## TaV2Si6 in C222, on the lattice of TaNb2Si6
DFT-PBEsol results
resistivity at 300 K: 57.7 μΩ cm

## Sr2Rh3Zn in R-3m, on the lattice of La2Rh3Zn
DFT-PBEsol results
resistivity at 300 K: 48.8 μΩ cm

## Ti3C2 in C2/m
DFT-PBEsol results
resistivity at 300 K: 16.2 μΩ cm

## Y2PtNi in P4/mmm
DFT-PBEsol results
resistivity at 300 K: 11.4 μΩ cm

## Y3C in R-3c, on the lattice of Y3O
DFT-PBEsol results
remark: doubtful
resistivity at 300 K: 149.7 μΩ cm

## NbRhPtPd in I-4m2
DFT (r2SCAN) results
resistivity at 300 K: 20.7 μΩ cm

## Sc4BS3 in Cmmm
DFT-PBEsol results
resistivity at 300 K: 18.9 μΩ cm

## HfAuCuIn in F-43m
DFT-PBEsol results
resistivity at 300 K: 20.7 μΩ cm